formula & symmetry & method & DOS effective mass m$_{d}$* of the conduction band [m0] & effective density of states for electrons at room temperature [per cm³] & splitting between the lowest and second-lowest conduction bands [eV] & hole effective mass [m0] & hole DOS mass m$_{dh}$ [m0] & effective density of states in the valence band at room temperature [per cm³] \\
\hline
C$_{12}$H$_{12}$F$_{12}$ & P$\bar{1}$, no. 2 & r2SCAN+rVV10 & 2.5 & 9.7e+19 & 0.58 & 11 & 13 & 1.1e+21 \\